Calculated properties

* Y2NBr3 (No. 12): HSE theoretical band gap 2.83 eV
* B6S (No. 166): HSE theoretical band gap 2.06 eV
* half-Heusler SnPtU: HSE theoretical band gap 0.97 eV
* PbCd3K2Sb4 (No. 8): r²SCAN theoretical band gap 0.00 eV
* Ba3Ge4Se (No. 215): HSE theoretical band gap 1.16 eV
* TiBa2RaS5 (No. 140): HSE theoretical band gap 2.24 eV
* CsCrO3Br (C2/m): r2SCAN+U theoretical band gap 3.05 eV
* PtHgF6 (No. 12): HSE theoretical band gap 3.54 eV
* NbOI3 (C2): DD-r2SCANH with spin-orbit coupling theoretical band gap 1.73 eV
* Lu2OSe2 (No. 14): HSE theoretical band gap 3.06 eV
* CdMg3S4 (No. 221): HSEsol theoretical band gap 1.41 eV
* VAsO4 (No. 109): r²SCAN theoretical band gap 0.00 eV